compound  space group  case  functional  remark  result
anatase TiO2 with 1 Sc for Ti and 1 interstitial Li in 8 formula units  -  lowest arrangement found, stress-free, space group P1, the ideal anatase cell's axes a ≤ b  PBEsol on r2SCAN+rVV10 geometries  not checked against measurements; functionals give different space groups  average Born effective charge of Ti along the a axis 6.43 e; average Born effective charge of Ti along the b axis 6.34 e; site-averaged BEC of Ti along c 5.52 e; average Born effective charge of Sc along the a axis 4.33 e; average Born effective charge of Sc along the b axis 4.34 e; site-averaged BEC of Sc along c 4.15 e
gas-phase ion-pair formation e⁻ + CuCp(PMe3) → CuCp⁻ + PMe3⁺ + e⁻  -  -  r2SCAN-D4//ωB97X-D3(BJ)  not checked against measurements; a structure keeps a stray imaginary mode  0 K thermochemical limit for the reaction 9.10 eV
Co(CH₂CHCH)(CO)₃(a) → Co(CO)₃(a) + CH₂CHCH(a), CoAl(110), Al/Co termination  -  -  harmonic transition-state theory on optB88-vdW//rev-vdW-DF2  the same calculation in rev-vdW-DF2 missed its lab check on barriers; the program warned about an electronic state  log₁₀ of the forward rate constant k_f (s⁻¹) at 200 °C 12.1; log₁₀ of the forward rate constant k_f (s⁻¹) at 300 °C 12.2; log₁₀ of the forward rate constant k_f (s⁻¹) at 400 °C 12.2; log10 of the site-normalized backward rate constant in s⁻¹ at unit coverages, 300 °C 12.0
glassy In₂O₃  -  O atom (bonded to 4 In; 2.90 Å from the defect) at an O vacancy holding one H (charge +1; as H on metal; the missing O was bonded to 3 In; nearest metals In at 2.2 Å, In at 2.2 Å, In at 2.3 Å, In at 3.8 Å and In at 3.8 Å)  HSE06 on r2SCAN geometries  such values missed their lab check; a learned potential made the glass  C_Q (e²qQ/h) of ¹⁷O -2.19 MHz
monoclinic P21/c HfO₂ doped with 6.25% Si on the cation sites  -  Hf₃₀Si₂O₆₄ SQS supercell, one configuration, matched to the polar phase's (001) plane at 0% biaxial strain, own lowest-energy orientation  r2SCAN+rVV10  -  density ρ 9.982 g/cc; effective infrared-active mode frequency 352 cm-1
vapor-phase conversion of Ir(CH₂CHCH₂)(CO)₃ and Si₂H₆ into IrH(CO)₃ and CH₂CHCH₂SiH₂SiH₃ by exchange of ligands  -  -  ωB97X-D3(BJ)  -  entropy of the singlet transition state for step 2 of 2 relative to the separated reactants at 298 K and 1 bar -161.4 J/(mol K); ZPE contribution to ΔH‡ referenced to infinitely separated reactants (singlet channel, step 2 of 2) 3.7 kJ mol⁻¹
the gas-phase dissociation HfCl4(PH3) → HfCl4 + PH3  -  -  B2GP-PLYP-D3(BJ)//ωB97X-D3(BJ)  not checked against measurements  bond dissociation energy at 0 K 0.52 eV
titanium trialuminide  No. 139  Fᵢ defect, in equilibrium with HF and H₂ at 1 bar each, compound phases excluded  RPBE on rescaled r2SCAN geometries  not checked against measurements  log₁₀ solubility of F (F/host atomic ratio) at 100 °C -26.8; log₁₀ solubility of F (F/host atomic ratio) at 400 °C -16.7; log₁₀ solubility of F (F/host atomic ratio) at 800 °C -12.0
Ni2Al3  P-3m1  off-center H on Al's site, the 1a Al site  RPBE  not checked against measurements  E_f − E_f,min for H sites, Ni-rich limit bounded by zero native defect formation energy 1.58 eV; E_f − E_f,min for H sites, Al-rich limit bounded by zero native defect formation energy 2.18 eV; formation energy above that of the most favorable H site, for chemical potentials at the middle of their allowed range 1.88 eV
diamond (carbon)  -  Se(C) defect, charge-state-specific ground-state geometry  DD-r2SCAN  -  transition level ε(2+/+) measured from the VBM 3.02 eV; linear pressure coefficient of ε(+2/+1) − E_VBM 4 meV/GPa; pressure coefficient of E_C − ε(+2/+1) 1 meV/GPa
layered hexagonal (held flat) GaN with Zn on 25% of the cation sites and Nb on 12.5% of the cation sites  -  stress-free, one quasi-random Ga30Zn12Nb6N48 cell  r2SCAN+rVV10  -  mean Bader charge on Ga atoms 1.69 e; mean Bader charge on Nb atoms 2.38 e; mean Bader charge on Zn atoms 1.13 e; mean Bader charge on N atoms -1.64 e
Mg-substituted m-phase ZrO₂ (P21/c) with a Mg cation fraction of 6.25% and a compensating O-vacancy fraction of 3.12%  -  fully relaxed Zr₃₀Mg₂O₆₂ supercell, one special quasi-random structure  r2SCAN meta-GGA  not checked against measurements  ΔE relative to the polar Pca2_1 phase -52.8 meV per formula unit
adsorbed Al cluster of size n = 6 on Ru(0001)  -  most stable structure located, not reacted with the substrate  GGA-PBEsol  the same calculation in r2SCAN+rVV10 missed its lab check; a much lower form may have been missed; a larger cell may hold a lower, longer shape  island binding energy per atom with respect to well-separated adatoms (> 0 if bound) 0.28 eV; E_(N−1) + E_1 − E_N (adsorbed clusters and isolated adatom) 0.61 eV; energy per atom relative to the bulk metal -0.97 eV; cohesive energy per atom of the adsorbed cluster, including its bonding to the surface, vs. free atoms (positive = bound) 4.78 eV; fragmentation energy, N → 4 + 2 atoms, both fragments adsorbed 1.02 eV; fragmentation energy, N → 3 + 3 atoms, both fragments adsorbed 0.66 eV
4H-carborundum  No. 186  (Cl(C) + Hᵢ) complex, polytype: 4H, charge: -1, symmetry: C1 (almost Cs)  r2SCAN meta-GGA  -  shortest H–Si bond length at the defect 1.492 Å; total spin magnetic moment 1 Bohr magnetons
amorphous Al2O3 with 7.2 OH per nm²  -  reaction Ru(tmm)(CO)3 → Ru(tmm)(CO)2* + CO (Ru(tmm)(CO)3 = tricarbonyl(trimethylenemethane)ruthenium) at a full inhibitor layer of acetylacetone (enol) (bound by Hacac + OH* → C5H7O2* + H2O; 3.6 per nm²), 1.11 nm² cell  ωB97M-V//r2SCAN+rVV10  not checked against measurements; a higher saddle may lie on the way; a surface atom is drawn up, over an unknown barrier; an unconfirmed saddle; one patch of a glass that a learned potential made; the slab has a lower form  TS energy relative to separated reactants 1.87 eV; energy barrier with respect to the adsorbed state 2.52 eV; change in transition-state energy on inhibition, inhibited minus uninhibited, most favourable site on each surface 1.16 eV
monoclinic zirconium(IV) oxide  -  La(Zr) defect, in the q = -1 charge state  r2SCAN meta-GGA  -  q_Bader(O) for one atom 2.2 Å from the defect center -1.30 e; Bader charge on a single O atom at 2.3 Å from the defect centre, the lower of 2 distinct values there -1.35 e; q_Bader(O) for one atom 2.3 Å from the defect center (higher of 2 distinct values at this distance) -1.29 e; 3-atom average QTAIM charge for the lower-valued of 2 kinds of O site 2.4 Å from the defect centre -1.35 e; q_Bader(O) for one atom 2.4 Å from the defect center (higher of 2 distinct values at this distance) -1.29 e; q_Bader(Zr) for one atom 3.4 Å from the defect center 2.64 e
O in place of one Rh atom 0.8 Å below the Si-terminated MnP-type RhSi(011) surface  -  axes b < a < c, O relaxes off the site  BEEF-vdW on rescaled rev-vdW-DF2 geometries  the same calculation in rev-vdW-DF2 missed its lab check on pure metals  ΔE for host + H₂O(g) → host with O replacing one Rh + H₂(g) + Rh(s) 1.77 eV; segregation energy ΔE_seg referenced to a like site 3.3 Å beneath the surface (negative values favour this site) -0.89 eV
iPrOH adsorbed on bare Mo(110)  -  molecularly adsorbed at 0.89 per nm²  r2SCAN+rVV10  -  surface distortion energy 0.09 eV; ΔE_def of the adsorbate 0.09 eV; adsorbate-slab interaction energy, excluding deformation energies -1.38 eV; nonlocal correlation contribution to the adsorption energy (dispersion) -0.38 eV
S solute at the CSL-matched Cu(111)‖Ru(0001) interface  -  interfacial solute density of one atom per 0.72 nm², 13:12 surface cells in coincidence at 16.1°, ruthenium layer strained by -2.7% and -2.7%  RPBE  the same calculation in r2SCAN missed its lab check; an idealized interface, with no sites tried inside the Ru; the conductor would break within itself first  Rice-Wang embrittlement energy per solute atom, signed negative for embrittlers and positive for cohesion enhancers, solute ending up on the Cu fracture surface -1.32 eV
amorphous InGaZnO4  -  Ga atom (bonded to 5 O; 2.51 Å from the defect) at an O vacancy holding two H (charge +2; as one H on metal and a hydroxyl; the missing O was bonded to 2 In and 1 Zn; nearest metals In at 2.0 Å, In at 2.3 Å, Zn at 2.7 Å, Ga at 3.4 Å and Ga at 3.6 Å)  r2SCAN meta-GGA  not checked against measurements; a learned potential made the glass; the structure isn't a minimum in HSE06; without the cell's charged background, about 0.2 eV higher per unit of positive charge; with the core hole its sign may differ  Ga 1s binding energy shift without final-state effects, relative to the Ga average in the defect-free film 0.07 eV; initial-state Ga 1s core-level binding energy shift relative to the same atom in the defect-free structure 0.33 eV
CsCl-type ScRu  -  monocrystalline, zero surface specularity, mean over crystallographic orientations  RPBE + a Boltzmann size-effect model  not checked against measurements; its bulk resistivity comes from a calculation that missed its lab check  295 K resistivity of a square nanowire, 5 nm × 5 nm cross-section 22.9 μΩ-cm; 295 K resistivity of a square nanowire, 10 nm × 10 nm cross-section 15.6 μΩ-cm; 295 K resistivity of a square nanowire, 20 nm × 20 nm cross-section 11.9 μΩ-cm; 295 K resistivity of a square nanowire, 50 nm × 50 nm cross-section 9.81 μΩ-cm
amorphous 4:1:1 indium-gallium-zinc oxide  -  H atom (of a hydroxyl; nearest O at 0.985 and 1.81 Å; its O has In at 2.11 Å (which has 5 O), Zn at 2.12 Å (4 O), Zn at 2.42 Å (5 O)) at interstitial H (charge -1; as a hydroxyl; nearest metals Zn at 2.3 Å, Ga at 2.5 Å, In at 2.5 Å, Zn at 2.7 Å and Ga at 2.8 Å)  HSE06 on r2SCAN geometries  such values missed their lab check, which had only other elements; a learned potential made the glass; it may ionize in a larger cell; metals trap two of the electrons, and in HSE06 such forms are almost never as stable as charge +1  nuclear quadrupole coupling constant C_Q of ²H 0.230 MHz; electric field gradient asymmetry parameter 0.06
cadmium(II) telluride  No. 216  brittle cleavage parallel to the (111) crystallographic plane, cleaved between atomic layers 2.84 Å apart, one surface Cd-terminated and the other Te-terminated  PBEsol on rescaled r2SCAN geometries  not checked against measurements; may be of another magnetic state  critical stress σ_c for rigid cleavage, estimated at the r²SCAN peak-stress opening 8.04 GPa
amorphous WO₃, OH coverage 4.1 nm⁻² (native WOx model)  -  reaction O-[C3H9Si]* + Ru(EtCp)2 → O-Ru(EtCp)* + [C3H9Si]EtCp (Ru(EtCp)2 = bis(ethylcyclopentadienyl)ruthenium) at a full inhibitor layer of (dimethylamino)trimethylsilane (bound by SiMe3(NMe2) + H* → SiC3H9* + C2H7N; 2.7 per nm²), lateral cell area 1.46 nm², under 10 Pa of gas  transition-state theory on r2SCAN+rVV10  not checked against measurements; from a constrained structure, not a true saddle; one patch of a glass that a learned potential made; with estimated vibrations  lg(A/s⁻¹) for the forward reaction of the adsorbed reactant, T = 250 °C 13.2; common logarithm of the forward reaction rate coefficient (per second, from the adsorbed state) at 250 °C -35.5
CuAl2  I4/mcm  interstitial Cu  PBEsol + dilute-defect thermodynamics  not checked against measurements  effective defect formation energy in the stoichiometric compound at low temperature 1.19 eV
bare Si(100), with buckled dimers (p(2×2)) versus amorphous SiO2 with 4.1 OH per nm²  -  initial uptake of PH3 with no inhibitor, precursor at 10 Pa  transition-state theory on rev-vdW-DF2//r2SCAN+rVV10 (no better than guessing on published processes)  this method missed its lab check on sticking probabilities; first steps on ideal surfaces, not a film's selectivity; one patch of a glass that a learned potential made; the limits are for a further step that takes 1 s or no time; the slab has a lower form; this approach missed its lab check on selectivity; uptake on bare Si may be too low  lower-limit uptake-rate ratio of bare silicon to SiO₂ at 400 °C (log10 scale) 14.3; lower-limit uptake-rate ratio of bare silicon to SiO₂ at 500 °C (log10 scale) 10.8; lower-limit uptake-rate ratio of bare silicon to SiO₂ at 600 °C (log10 scale) 8.1; upper limit of the log10 uptake rate ratio, bare Si vs. SiO₂, at 400 °C 21.3; upper limit of the log10 uptake rate ratio, bare Si vs. SiO₂, at 500 °C 18.9; upper limit of the log10 uptake rate ratio, bare Si vs. SiO₂, at 600 °C 17.1
P42/mnm phase of SnO₂ containing 1.7×10²¹ lead atoms per cm³ in place of 6.25% of its tin atoms  -  periodic neutral impurities, r2SCAN lattice of the undoped host, spin-orbit coupling neglected  HSE06 on r2SCAN geometries  not checked against measurements  conduction electron group velocity as a fraction of the undoped band's at the filling level for one electron per dopant atom, corrected for folding by the dopant superlattice 0.95; spectral weight of the unfolded conduction band at the level corresponding to one electron per dopant 77 %; projection of the conduction band onto Pb atoms at the Fermi energy for one electron per dopant atom 20 %; replaced-atom character of the undoped conduction band at the energy corresponding to a filling of one electron per dopant 3.3 %
SiMe3(NMe2) adsorbed on bare monoclinic HfO2(-111)  -  molecularly adsorbed at 0.76 per nm²  RPA@PBEsol//r2SCAN+rVV10  not checked against measurements  adsorption energy E_ads (negative = exothermic) -1.18 eV
m-ZrO₂(-111) fluorinated to 18.0 F per nm²  -  reaction Zr(acac)3* + F* → Zr vacancy + ZrF(acac)3(g) at a top Zr atom (originally bonded to already come out onto the surface, 6.4 Å from its site, and has 6 F), on a reconstructed surface, cell area 1.33 nm²  rev-vdW-DF2//r2SCAN+rVV10  not checked against measurements; includes a rearrangement of the surface; the surface has many rebuilt forms, and lower ones may exist; the surface is metastable, as it has a lower form  ΔE_des of the etch product 3.13 eV
amorphous 2:1:1 indium-gallium-zinc oxide  -  O atom (neighbours Zn at 2.05 Å (which has 4 O), In at 2.15 Å (6 O), In at 2.17 Å (6 O), In at 2.20 Å (3 O); 3.39 Å from the defect) at an O vacancy (charge 0; the missing O was bonded to 1 In and 2 Ga; nearest metals In at 1.5 Å, Ga at 1.7 Å, Ga at 2.8 Å, Zn at 3.2 Å and Zn at 3.3 Å)  HSE06 on r2SCAN geometries  such values missed their lab check; a learned potential made the glass  C_Q (e²qQ/h) of ¹⁷O 2.83 MHz; electric field gradient asymmetry parameter 0.68
silicon(IV) oxide  No. 152  trigonal α-quartz lattice, stretched along [10-1-1], other strains unconstrained  r2SCAN meta-GGA  the indices depend on the axes' setting, which may be turned 180° about c from the usual one  lateral strain in the [-12-10] direction at 1% elongation 0.0 %; lateral strain in the [-12-10] direction at 2.5% elongation 0.3 %; lateral strain in the [-12-10] direction at 3.8% elongation 0.7 %; lateral strain in the [-12-10] direction at 4.4% elongation 1.3 %; lateral strain in the [-12-10] direction at 4.7% elongation 1.4 %
otherwise bare Si(001)-2×1 with one Sn atom in the nearest like top site that isn't bonded to the site  -  reaction H* + H* → H2(g) (recombinative desorption) at neighbouring atoms of two dimers in one row (Si-H and Si-H), 2.36 nm² surface cell  r2SCAN+rVV10  not checked against measurements; a bare dimer is flat rather than buckled in some state; includes a rearrangement after desorption  desorption energy E_des (gaseous product) -0.23 eV